First-principles data

tetragonal Na2CdGeO4 in I-4, neutral Ge-on-Cd antisite (Ge_Cd), supercell of 40 atoms / DD-RSH-CAM / calculated largest gap near EF 4.183 eV / calculated E_LUMO − E_HOMO 4.183 eV
rhombohedral Ti3N(10-10) surface in R-3c, film thickness 7.3 Å / r2SCAN / average nearest-neighbor distance 1.992 angstrom / film thickness t from the outermost nuclear positions 5.933 angstrom / shortest nearest-neighbor distance 1.878 angstrom